At the rev-vdW-DF2 level, the surface reaction HCO_ads → CH_ads + O_ads on CoSi(100), Co/Si termination (remark: not checked against measurements) shows a ΔE_r (each adsorbed species calculated separately) of -0.41 eV. According to rev-vdW-DF2//r2SCAN+rVV10, the reaction C3H7O* → C3H6O + H* at a full inhibitor layer of isopropanol (bound by iPrOH → C3H7O* + ½ H2; 3.8 per nm²) on clean Ru(0001) (1.57 nm² supercell) (remark: r2SCAN+rVV10 missed its lab check on layers' densities and losses) has a reaction energy to the adsorbed products of 0.20 eV, an energy of reaction to the separated products of 0.92 eV and an E_des of the gaseous product of 0.72 eV. According to rev-vdW-DF2//r2SCAN+rVV10, the etch step Cl2(g) → 2 Cl (each on 4 Cu) (Cl2 breaking its Cl-Cl bond) on bare Cu(100) (1.01 nm² cell) (remark: not checked against measurements) has a reaction energy referenced to the separated reactants of -4.27 eV. According to RPBE//rev-vdW-DF2, the reaction Mo(PhMe)* → Mo(cyclo[C(CH2)CHCHCHCHCH])* + H* on Mo(110) (remark: this method puts whole depositions too far uphill) has a ΔE_r (each adsorbed species calculated separately) of -0.58 eV. According to rev-vdW-DF2//r2SCAN+rVV10, the reaction [C2H3O2]* + HfCp2Cl2 → Cl* + [C2H3O2]Hf(C5H5)2Cl* (HfCp2Cl2 = dichlorobis(cyclopentadienyl)hafnium) at a full inhibitor layer of acetic acid (bound by AcOH + OH* → C2H3O2* + H2O; 6.7 per nm²) on amorphous HfO₂ with 6.7 OH/nm² (1.19 nm² supercell) (remark: not checked against measurements; in the adsorbed product the ligand only bridges to the surface; one patch of a glass that a learned potential made) has an energy change of reaction from isolated reactants to adsorbed products of 0.39 eV. According to r2SCAN on r2SCAN+rVV10 geometries, the reaction Si-O + H2 → Si-H + H-O of one molecule with one Si-O bond in glassy phosphosilicate network of composition Si₃₂P₄O₇₄ with 0.125 P atoms per Si (local geometry of one site selected for a low transition state: Si–O 1.63 Å, Si–O–Si 132°, 4 O nearest neighbours at the attacked Si, 2 Si at the leaving O) (remark: the same calculation in r2SCAN+rVV10 missed its lab check on reaction energies; the glass is a bond-switching model) has an energy of reaction from the separated gas molecule and glass, negative when energetically favored of 0.90 eV. At the r2SCAN+rVV10//rev-vdW-DF2 level, SiHN(CH₃)₂_ads → SiN(CH₃)₂_ads + H_ads on silicon-terminated tetragonal WSi₂(112) (remark: not checked against measurements; the surface itself rearranges) shows a ΔE_r (each adsorbed species calculated separately) of 0.07 eV. According to r2SCAN+rVV10, the reaction O-H* + SiH3Me → O-SiH2Me* + H2 (SiH3Me = methylsilane) on amorphous SiO₂ with 4.1 OH/nm² (1.45 nm² supercell) (remark: not checked against measurements; one patch of a glass that a learned potential made; the slab has a lower form) has an energy change of reaction from isolated reactants to adsorbed products of -1.14 eV, a reaction energy including product desorption, relative to the separated reactants of -1.10 eV and an E_des of the gaseous product of 0.04 eV. At the optB88-vdW//r2SCAN+rVV10 level, the reaction [C6H5N]H* + Hf(NMe2)4 → [C6H5N]Hf(NMe2)3* + HNMe2 (Hf(NMe2)4 = tetrakis(dimethylamido)hafnium) at a full inhibitor layer of aniline (bound by aniline + OH* → C6H6N* + H2O; 2.3 per nm²), less one molecule per cell, on hydroxylated monoclinic ZrO2(-111), with 4.5 bridging OH per nm² (1.33 nm² cell) (remark: not checked against measurements) shows an energy change of reaction from isolated reactants to adsorbed products of -2.15 eV and a reaction energy including product desorption, relative to the separated reactants of -2.58 eV. According to RPBE//rev-vdW-DF2, the dissociation of adsorbed BHF₂ into adsorbed BHF and F on Ir(211) (remark: not checked against measurements) has a ΔE_r (each adsorbed species calculated separately) of 0.26 eV. At the optB88-vdW//rev-vdW-DF2 level, the reaction TiHI3* + H* → TiI3* + H2* on Al-terminated γ-TiAl(110) (remark: this method puts whole depositions too far uphill) shows a ΔE_r (each adsorbed species calculated separately) of 0.99 eV. According to RPBE//rev-vdW-DF2, the surface reaction CH₃CHO_ads → CH₃CO_ads + H_ads on NiSi(111), Ni/Si termination (remark: not checked against measurements) has a ΔE_r (each adsorbed species calculated separately) of -0.05 eV. At the rev-vdW-DF2//r2SCAN+rVV10 level, the reaction RuO4 → RuO4 (which only trades O with the surface, and is left with no bond to it) on amorphous WO3 with 4.1 OH per nm² (a model of tungsten's native oxide) (1.46 nm² cell) (remark: not checked against measurements; a product has no bond to the surface, and might desorb; one patch of a glass that a learned potential made) shows an energy change of reaction from isolated reactants to adsorbed products of -0.38 eV. At the r2SCAN+rVV10 level, the etch step *NH2 + *NH → *N + NH3(g) (NH3 forming from NH2 and a neighbouring NH; once the site has reacted with 3 HF) on clean (10-10) surface of AlN (0.93 nm² surface cell) (remark: not checked against measurements; other bonds change too; the initial surface may have a lower form) shows a reaction energy to separated products at the most favourable site found of 2.71 eV. At the r2SCAN+rVV10//rev-vdW-DF2 level, the reaction CH3N(CH3)CH2CHN(CH3)CH3* → CH3N(CH3)CHCHN(CH3)CH3* + H* on Co(0001) (remark: not checked against measurements) shows a ΔE_r (each adsorbed species calculated separately) of -0.23 eV. At the RPBE//rev-vdW-DF2 level, the reaction AlH(EtCp)* → AlH* + (EtCp)* on Al/Ir-terminated IrAl(110) (remark: this method puts whole depositions too far uphill) shows a ΔE_r (each adsorbed species calculated separately) of -0.13 eV.